{"formula": "clean a-InGaZnO4 slab", "case": "surface O atom (bonded to 2 Zn, and to C of the adsorbate; 0.8 Å below the adsorbate-free surface's top heavy atom) beside intact adsorbed hexafluorobutadiene, coverage 0.86 per nm²", "xc": "HSE06 ΔSCF on r²SCAN+rVV10 geometries", "remark": "its lab check passed, but had no case like this; one small patch, and a learned potential made the glass; a bond of the surface opens", "O 1s core-level binding energy (CLBE, from the surface's pre-adsorption vacuum level, aligned to one measured peak) [eV]": 538.47, "oxygen 1s core-electron binding energy shift (ΔCEBE) from the same level in the substrate [eV]": 2.43}
{"formula": "Si", "case": "Au_Si–In_Si center, net spin 1 μB at charge +1 and 2 μB at charge 0", "xc": "DD-r²SCAN", "remark": "the spin is unsure; such values missed their lab check", "0 K emission peak width (FWHM) for capture of a CBM electron by the +1 charge state [eV]": 0.08, "0 K emission peak width (FWHM) for capture of a VBM hole by the 0 charge state [eV]": 0.05}
{"formula": "OH-covered a-SiO2 with 4.1 OH sites per nm²", "case": "reaction O-H* + SiH2(NHtBu)2 → O-SiH(NHtBu)2* + H2 (first ligand exchange), 1.45 nm² cell", "xc": "RPBE//r²SCAN+rVV10", "remark": "r2SCAN+rVV10 missed its lab check on barriers; one patch of a glass that a learned potential made", "E_a (from the adsorbed state) [eV]": 1.73, "energy of the activated complex with the isolated reactants taken as zero [eV]": 1.91, "E_a,rev (from adsorbed products) [eV]": 2.52, "overall activation energy (maximum energy increase from any state to any later state, including desorption) [eV]": 1.91}
{"formula": "clean monoclinic HfO2(-111) surface", "case": "surface O atom (bonded to O and 2 Hf; 1.5 Å below the adsorbate-free surface's top heavy atom; one of 2 alike) beside reacted XeF2 (split into Xe (on Hf) and 2 × F (on Hf)), coverage 0.76 per nm²", "xc": "r²SCAN ΔSCF on r²SCAN+rVV10 geometries", "remark": "its lab check passed, but had no case like this; other products may be lower; less sure, as electrons probably drifted into a level that the hole pulls down", "O 1s core-level binding energy (CLBE, from the surface's pre-adsorption vacuum level, aligned to one measured peak) [eV]": 537.25, "oxygen 1s core-electron binding energy shift (ΔCEBE) from the same level in the substrate [eV]": 1.77, "final-state contribution to the O 1s core-level shift relative to the substrate peak [eV]": 0.20}
{"formula": "clean (0001) surface of ruthenium", "case": "C atom (in C6H5CoO; bonded to O and Co, and to 3 Ru of the surface) of reacted CoCp(CO)2 (split into C6H5CoO (on Ru) and CO (on Ru)), coverage 0.99 per nm²", "xc": "r²SCAN ΔSCF on r²SCAN+rVV10 geometries", "remark": "not checked against measurements; other products may be lower", "ΔBE(C 1s) vs. C bonded to O and Co in CpCo(CO)2(g), adsorbate-free work function added [eV]": -2.57, "initial-state part of the C 1s shift (relative to C bonded to O and Co in gaseous CoCp(CO)2, after adding the adsorbate-free surface's work function) [eV]": 0.72, "final-state (screening) part of the C 1s shift (relative to C bonded to O and Co in gaseous CoCp(CO)2, after adding the adsorbate-free surface's work function) [eV]": -3.29}